We ran r²SCAN with HSE06 band edges on Co_Sn in tetragonal Ag2BeSnS4 in I-4, tetragonal and found that its zero phonon line (electron capture at charge 0) is 1.27 eV, its relaxation energy (electron capture at charge 0) is 0.13 eV, its emission peak if radiative (electron capture at charge 0) is 1.15 eV and its emission width at 300 K (electron capture at charge 0) is 0.19 eV.
We ran r²SCAN+rVV10 on a monoclinic CsOH·3H2O(100) slab in P21/c, monoclinic (outermost layer 2 H, subsurface 2 O and, on the other side, outermost layer Cs, subsurface O) and found that its mean surface energy is 0.31 J/m² and its mean tensile surface stress averaged over directions is 0.2 N/m.